DFT results

At the rVV10 level, SnGe5P6 (Cm) shows a density of states within about 0.4 eV of the Fermi level of 0.096 states/eV per atom.

At the DFT (PBEsol) level, TiZrBi (I4/mmm) shows a density of states within about 0.4 eV of the Fermi level of 1.063 states/eV per atom.

According to rVV10, Sn3WSSe7 (Pm) has a density of states within about 0.4 eV of the Fermi level of 0.365 states/eV per atom.

According to MS-B86bl, PtAlGe (F-43m) (remark: doubtful) has a density of states within about 0.4 eV of the Fermi level of 0.374 states/eV per atom.

According to HSE06 hybrid DFT, BaSc3Al8 (P3m1) has a density of states within about 0.4 eV of the Fermi level of 0.475 states/eV per atom.

According to PBEsol+SOC, SrLaPd6Au4 (Immm) has a density of states within about 0.4 eV of the Fermi level of 0.513 states/eV per atom.

At the DFT-LDA level, Al2InP3 (P6322) shows a density of states within about 0.4 eV of the Fermi level of 0.320 states/eV per atom.

According to r2SCAN+D3(BJ), ZrSnSe2Te2 (Pm) has a density of states within about 0.4 eV of the Fermi level of 0.274 states/eV per atom and a highest zone-centre vibration of the computed cell of 237.4 cm⁻¹.

According to r2SCAN+SOC, ScCu4Sn (F-43m) has a density of states within about 0.4 eV of the Fermi level of 0.565 states/eV per atom.

According to vdW-DF-cx, Rh3AsP (I2_12_12_1) has a density of states within about 0.4 eV of the Fermi level of 0.562 states/eV per atom.

According to r2SCAN meta-GGA, Hf2ZrTi3N6 (C2/m) (12 GPa) has a density of states within about 0.4 eV of the Fermi level of 0.364 states/eV per atom.

At the r2SCAN+SOC level, Co2NiCu3Sn6 (R-3) (4 GPa) shows a density of states within about 0.4 eV of the Fermi level of 0.507 states/eV per atom.

According to vdW-DF-cx, Ti8CN (Fm-3m) has a density of states within about 0.4 eV of the Fermi level of 1.181 states/eV per atom.

At the DFT (PBEsol) level, NbAu2Ga (Cmmm) shows a density of states within about 0.4 eV of the Fermi level of 0.532 states/eV per atom.

At the r2SCAN meta-GGA level, NbVB8 (C2/m) shows a density of states within about 0.4 eV of the Fermi level of 0.306 states/eV per atom, a highest zone-centre vibration of the computed cell of 884.0 cm⁻¹ and an energy of mixing from VB4 and NbB4 in the Immm structure of 30.63 meV/atom.

According to DFT (PBEsol), Ta2V4N3 (C2/m) has a density of states within about 0.4 eV of the Fermi level of 0.589 states/eV per atom, a shear modulus (Hill average) of 143.5 GPa, a Young's modulus (Hill average) of 368.9 GPa, a highest zone-centre vibration of the computed cell of 723.1 cm⁻¹, an energy of mixing from Ta2N and V2N in the P-31m structure of 43.33 meV/atom and a Poisson's ratio (Hill average) of 0.285.

At the r2SCAN meta-GGA level, Mn (Fm-3m) shows a density of states within about 0.4 eV of the Fermi level of 1.355 states/eV per atom, a shear modulus (Hill average) of 133.3 GPa, a Young's modulus (Hill average) of 349.6 GPa, an elastic constant C11 of 409.5 GPa, an elastic constant C12 of 257.8 GPa and an elastic constant C44 of 194.5 GPa. As measured, Mn (α, I-43m) has a shear modulus of 79.5 GPa and a Young's modulus of 198 GPa.

At the DFT-LDA level, Sr2MnO3 (Immm) shows a density of states within about 0.4 eV of the Fermi level of 0.185 states/eV per atom, a spin polarisation near the Fermi level of -31.39 % and a largest spin moment on one atom of 3.119 μB.

At the r2SCAN meta-GGA level, Fe9Al2Zn (P-3m1) shows a density of states within about 0.4 eV of the Fermi level of 0.516 states/eV per atom, a spin polarisation near the Fermi level of -57.83 %, a highest zone-centre vibration of the computed cell of 367.5 cm⁻¹, a largest spin moment on one atom of 2.644 μB and an energy of mixing from Fe3Zn and Fe3Al in the Pm-3m structure of -2.268 meV/atom.

According to r2SCAN meta-GGA, CaY2Cu2Au (I4mm) (on the lattice of CaY2Pt2Au) has a density of states within about 0.4 eV of the Fermi level of 0.598 states/eV per atom.

At the r2SCAN+SOC level, FeIr2Rh2 (Cm) (remark: not the ground state) shows a density of states within about 0.4 eV of the Fermi level of 0.923 states/eV per atom, a largest spin moment on one atom of 3.244 μB and a largest orbital moment on one atom, in size of 0.077 μB.

According to vdW-DF-cx, Cd2N2SeS5 (P1) has a density of states within about 0.4 eV of the Fermi level of 0.174 states/eV per atom.

According to r2SCAN meta-GGA, CuTi2Sb3 (P-4m2) has a density of states within about 0.4 eV of the Fermi level of 0.695 states/eV per atom.

According to r2SCAN+rVV10+SOC, Nb3MoW (Cmcm) has a density of states within about 0.4 eV of the Fermi level of 0.836 states/eV per atom and an energy of mixing from Nb3Mo2 and Nb3W2 in the I4/mmm structure of 1.817 meV/atom.

At the optB88-vdW level, GeS2 (Pa-3) shows a density of states within about 0.4 eV of the Fermi level of 0.389 states/eV per atom.

At the r2SCAN meta-GGA level, Mg3Cd3Pt4Au2 (I4/mmm) shows a density of states within about 0.4 eV of the Fermi level of 0.264 states/eV per atom and a highest zone-centre vibration of the computed cell of 263.6 cm⁻¹.

According to DFT (PBEsol), Sc4Fe3RuIn4 (Imm2) (remark: doubtful: the run may have ended in a false, metastable or unconverged electronic or spin state) has a density of states within about 0.4 eV of the Fermi level of 0.778 states/eV per atom, a spin polarisation near the Fermi level of -36.52 %, a largest spin moment on one atom of 1.620 μB and an energy of mixing from ScRuIn and ScFeIn in the I4mm structure of 9.298 meV/atom.

At the PBEsol+SOC level, NiCo4 (I4/m) shows a density of states within about 0.4 eV of the Fermi level of 1.145 states/eV per atom, a largest spin moment on one atom of 1.637 μB and a largest orbital moment on one atom, in size of 0.073 μB.

According to r2SCAN meta-GGA, TaWN2 (P-6) has a density of states within about 0.4 eV of the Fermi level of 0.424 states/eV per atom.

According to optB86b-vdW, Cd3Sn3Se2Te4 (C2/m) has a density of states within about 0.4 eV of the Fermi level of 0.211 states/eV per atom.

At the r2SCAN meta-GGA level, TaSn3S5TeSe2 (Pm) shows a density of states within about 0.4 eV of the Fermi level of 0.202 states/eV per atom.

According to HSE06 hybrid DFT, Ta3NbAs4O4 (P1) has a density of states within about 0.4 eV of the Fermi level of 0.226 states/eV per atom.